one Sc atom on substrate-free monolayer 1H-MoSe₂ with a Mo-centred vacancy complex that includes all six Se neighbours, three from each face by rev-vdW-DF2 on r2SCAN+rVV10 geometries (remark: not checked against measurements; may not be converged; the empty opening is metastable; assumes that the spin changes freely; leaving the opening costs more) => through-plane migration barrier across the sheet from the landing site 0.06 eV
V_O in a-In-Zn-O (In:Zn = 1:1), 162-atom supercell, sample 5 by DD-PBE0 + transition-state theory with r2SCAN prefactors (remark: a learned potential made the glass; not checked against measurements; corrected for the glass's own relaxation) => activation energy for defect diffusion (charge +2, 100–400 °C) 1.15 eV, log10 of the diffusion pre-exponential factor D_0 in cm²/s, charge state +2, 100 to 400 °C -2.7